Calculated properties

| compound | case | functional | remark | ¹⁷O C_Q [MHz] |
|---|---|---|---|---|
| low-density non-crystalline InGaZnO4 (mass density 5.53 g/cm³) | O atom (bonded to 2 Ga and 1 Zn; 2.56 Å from the defect) at an O vacancy holding two H (charge 0; as two H on metals; the missing O was bonded to 3 In and 1 Ga; nearest metals Ga at 1.9 Å, In at 2.3 Å, In at 2.4 Å, In at 2.8 Å and In at 3.6 Å) | HSE06 on r2SCAN geometries | such values missed their lab check; a learned potential made the glass; includes a lasting rearrangement of the glass | 5.40 |